Rb2KIrCl6 in I4/m, #87 by DFT (r2SCAN) => static dielectric constant 6